Computed values

* HgSb2O6 in P-31m, (0001) surface: r2SCAN+rVV10 VBM depth below vacuum 7.49 eV
* orthorhombic AsO5Sb in No. 62: r2SCAN+rVV10 interband spacing to the next-higher band at the electron band edge 2.11 eV, minimum energy spacing between the highest and second-highest valence bands near the band edge 0.00 eV, smallest principal effective mass of holes 2.07 m₀, highest hole effective mass in any crystal direction 26.8 m₀, energy separation between the VBM and the opposite-spin valence band edge 0.00 eV, splitting between the top two valence bands at the VBM 0.00 eV
* orthorhombic lanthanum palladium germanide La2Pd3Ge5 (121) in No. 72: r2SCAN surface energy γ 1.09 J m⁻²
* Hg2Pt3S8 in R-3m: r2SCAN elastic shear modulus 20 GPa, elastic modulus 52 GPa
* tetragonal AlBCuN4P (110) in No. 82: r2SCAN (remark: may be polar) surface energy γ 2.21 J m⁻²
* rhombohedral Rb4S7Sc14Se14 in No. 146: r2SCAN density 3.82 g/cc, decomposition energy ΔEd (compound minus competing phases) 24 meV atom⁻¹, cohesive energy 4.95 eV/atom, DOS at the Fermi level 0.27 per eV per atom
* tetragonal Nd-Mg-Ni compound Nd2MgNi2 in No. 127, face: (0 0 1): a learned potential, on slabs that it relaxed and DFT didn't average surface energy of the equilibrium crystal shape from slabs relaxed with a machine-learned potential rather than DFT 1.25 J m⁻², surface area share of the dominant form in the equilibrium morphology (slabs relaxed by ML potential, not DFT) 35 %, equilibrium morphology flatness from MLFF-optimised slabs without DFT re-optimisation 1, Wulff shape elongation (MLIP-relaxed slabs, no DFT relaxation) 1.02, Wulff shape sphericity (MLIP-relaxed slabs, no DFT relaxation) 0.97, area fraction of {001} facets in the Wulff shape (MLIP-relaxed slabs, no DFT relaxation) 4 %
* trigonal sodium yttrium copper oxide NaY2CuO4 in No. 164: HSE06 net magnetization 0.00 Bohr magnetons per atom
* rhombohedral FNTh (0001) in No. 166: r2SCAN+rVV10 surface energy γ 0.61 J m⁻²
* SmTc2Si2 in I4/mmm: r2SCAN ΔEf -0.66 eV/atom
* rhombohedral yttrium iridium oxide Y3IrO6 (21-31) in No. 148: r2SCAN+rVV10 WF 4.37 eV
* NiInO3 in R3: r2SCAN density 6.81 g/cc, cohesive energy 4.47 eV/atom
* monoclinic F2Ga7InO11 in No. 12: r2SCAN+rVV10 density 5.92 g/cc, cohesive energy 4.86 eV/atom
* monoclinic Pd-Pb-Bi compound Pd5PbBi in No. 8: LDA ΔEf -0.24 eV/atom
* tetragonal Be2GdHg16LiSe20 in No. 81: r2SCAN+rVV10 (remark: the magnetic order is undecided) maximum local moment m_max 7.00 μ_B, magnetization 0.07 T, E(lowest non-FM order) − E(FM) -3 meV per magnetic atom
* cubic sodium lithium antimonide NaLi2Sb (210) in No. 225: r2SCAN+rVV10 surface energy γ 0.72 J m⁻²
* tetragonal K-Li-Au compound KLiAu in No. 129: PBEsol incompressibility 16 GPa
* RbBO2 in R-3c: r2SCAN elastic shear modulus 12 GPa, elastic modulus 33 GPa
* triclinic hafnium molybdenum carbide HfMo15C8 in No. 1: r2SCAN net magnetization 0.00 Bohr magnetons per atom
* MgAl3C2N in P63/mmc: r2SCAN ε_elec from r2SCAN 6.43
* Li2MgZrO4 in Imm2: r2SCAN density 4.03 g/cc, decomposition energy ΔEd (compound minus competing phases) 14 meV atom⁻¹, cohesive energy 5.68 eV/atom
* triclinic H2O8P2Si in No. 1: r2SCAN+rVV10 elastic shear modulus 35 GPa, elastic modulus 82 GPa
* NaAg2SbO4 in P4122: r2SCAN net magnetization 0.00 Bohr magnetons per atom
* orthorhombic strontium aluminum oxide Sr2Al2O5 in No. 46: the study of doping limits (r2SCAN, against HSE06's band edges) n-type pinning energy below the CBM 0.84 eV
* tetragonal rhodium zinc telluride Rh2ZnTe in No. 139: r2SCAN atomic volume 15.6 Å3/atom
* tetragonal Ba-Rh-Al compound BaRh4Al4 in No. 123: r2SCAN density 6.91 g/cc, decomposition energy ΔEd (compound minus competing phases) 185 meV atom⁻¹, cohesive energy 5.09 eV/atom, DOS at the Fermi level 0.37 per eV per atom
* tetragonal Ni-Ir-Pt compound Ni2Ir3Pt3 in No. 129: r2SCAN atomic volume 13.8 Å3/atom
* rhombohedral AgAtCd26Se26 (10-14) in No. 160: r2SCAN surface energy γ 0.35 J m⁻²
* tetragonal Hf-Al compound HfAl in No. 123: r2SCAN with the RPA's correction RPA-corrected mean E_vac for a set of vacancies 1.85 eV
* Pb8Cr7OsO32 in P1: r2SCAN net magnetization 0.00 Bohr magnetons per atom
* Ni7OsO8 in Fmm2: r2SCAN+U ΔEf -0.94 eV/atom
* triclinic AsCd11HLi18S39Sn9 in No. 1: DD-r2SCANH with spin-orbit coupling bandgap difference (lowest direct − fundamental, DD-r2SCANH) 0.00 eV